DFT results

| formula | space group | system | theory | remark | result |
|---|---|---|---|---|---|
| CoIn3 | P42/mnm | Co 2p core level, reference: CoTe2, in space group 164 | r2SCAN | - | binding energy from the Fermi level 777.93 eV; binding energy shift -0.13 eV; initial state part of the shift 0.02 eV; screening part of the shift -0.15 eV |
| tetragonal CoNiSi₄ | No. 123 | Si 2p3/2 XPS peak | HSE06 | The crystal has few states at the Fermi level, so the lifted electron may raise that level in the supercell, and the energy with it. In r2SCAN such crystals' lines lay up to 0.8 eV above those with the electron taken out | binding energy from the Fermi level 99.86 eV |
| IrIn3 | P42/mnm | Ir 4f core level, reference: iridium, in space group 225 | r2SCAN | - | binding energy from the Fermi level 60.40 eV; binding energy shift -0.40 eV; initial state part of the shift -0.72 eV; screening part of the shift 0.32 eV |
| rhombohedral Mg₆Al₇ | No. 166 | Al 2p XPS peak, reference: aluminium, in space group 225 | r2SCAN | - | binding energy from the Fermi level 72.25 eV; binding energy shift -0.45 eV; initial state part of the shift -0.30 eV; screening part of the shift -0.15 eV |
| tetragonal LaIr₄B₄ | No. 86 | B 1s XPS peak, reference: ZrB2, in space group 191 | r2SCAN | - | binding energy from the Fermi level 188.52 eV; binding energy shift 0.62 eV; initial state part of the shift 0.76 eV; screening part of the shift -0.14 eV |
| A15 V₃Ir | - | Ir 4f XPS peak, reference: iridium, in space group 225 | r2SCAN | - | binding energy from the Fermi level 60.80 eV; binding energy shift 0.00 eV; initial state part of the shift -0.21 eV; screening part of the shift 0.21 eV |
| tetragonal ordered Zr₀.₅Ti₀.₅N | No. 123 | Zr 3d5/2 XPS peak | HSE06 | - | binding energy from the Fermi level 178.62 eV |
| monoclinic HfTa₅C₅ | No. 12 | Hf 4f XPS peak, reference: hafnium, in space group 194 | r2SCAN | - | binding energy from the Fermi level 14.27 eV; binding energy shift 0.07 eV; initial state part of the shift -0.53 eV; screening part of the shift 0.60 eV |
| coldwellite (Pd₃Ag₂S) | - | Pd 3d XPS peak, reference: palladium, in space group 225 | r2SCAN | - | binding energy from the Fermi level 336.18 eV; binding energy shift 1.10 eV; initial state part of the shift 0.48 eV; screening part of the shift 0.62 eV |
| orthorhombic Sc₂Ni₄Al₃ | No. 64 | Sc 2p XPS peak, reference: scandium, in space group 194 | r2SCAN | - | binding energy from the Fermi level 398.66 eV; binding energy shift 0.36 eV; initial state part of the shift 0.10 eV; screening part of the shift 0.26 eV |
| monoclinic ordered Sr₀.₅Ca₀.₅RuSi₂ | No. 6 | Ca 2p3/2 XPS peak | HSE06 | - | binding energy from the Fermi level 344.54 eV |
| pilsenite (Bi₄Te₃) | No. 166 | Te 3d XPS peak, reference: NiTe2, in space group 164 | r2SCAN | - | binding energy from the Fermi level 572.95 eV; binding energy shift 0.33 eV; initial state part of the shift -0.12 eV; screening part of the shift 0.46 eV |